Formula & Space group & Functional & Result \\
\hline
Cu₃P & P3̄m1 & r2SCAN & mean Bader charge (Cu) 0.24 e; mean Bader charge (P) -0.72 e \\
LaIr2Si & I41/amd & r2SCAN & mean Bader charge (La) 1.64 e; mean Bader charge (Ir) -1.39 e; mean Bader charge (Si) 1.15 e \\
Hf₈C₃N₄ & C2/m & r2SCAN & mean Bader charge (Hf) 1.84 e; mean Bader charge (C) -2.26 e; mean Bader charge (N) -1.97 e \\
elpasolite-type Rb₂NaAlF₆ & - & r2SCAN & mean Bader charge (Rb) 0.90 e; mean Bader charge (Na) 0.91 e; mean Bader charge (Al) 2.63 e; mean Bader charge (F) -0.89 e \\
CsLiPtCl6 & P312 & r2SCAN+rVV10 & mean Bader charge (Cs) 0.90 e; mean Bader charge (Li) 0.91 e; mean Bader charge (Pt) 1.10 e; mean Bader charge (Cl) -0.48 e \\
C8H17B10NO & P21 & r2SCAN+rVV10 & mean Bader charge (C) -0.27 e; mean Bader charge (H) -0.29 e; mean Bader charge (B) 0.95 e; mean Bader charge (O) -1.19 e; mean Bader charge (N) -1.32 e \\
CsKLiCl₃ & Cmcm & r2SCAN+rVV10 & mean Bader charge (Cs) 0.87 e; mean Bader charge (K) 0.84 e; mean Bader charge (Li) 0.90 e; mean Bader charge (Cl) -0.87 e \\
NaSnF₅ & C2/c & r2SCAN & mean Bader charge (Na) 0.92 e; mean Bader charge (Sn) 2.85 e; mean Bader charge (F) -0.75 e \\
NaW₇O₁₇(PO₄)₂ & P1 & r2SCAN+U & mean Bader charge (Na) 0.92 e; mean Bader charge (W) 3.14 e; mean Bader charge (P) 3.90 e; mean Bader charge (O) -1.23 e \\
InSbSe₃ & Cmc2₁ & r2SCAN+rVV10 & mean Bader charge (In) 1.17 e; mean Bader charge (Sb) 1.01 e; mean Bader charge (Se) -0.73 e \\
LiTl₂AlF₆ & Fm3̄m & r2SCAN & mean Bader charge (Li) 0.94 e; mean Bader charge (Tl) 0.88 e; mean Bader charge (Al) 2.63 e; mean Bader charge (F) -0.89 e \\
anticotunnite Li₂S & - & r2SCAN & mean Bader charge (Li) 0.88 e; mean Bader charge (S) -1.76 e \\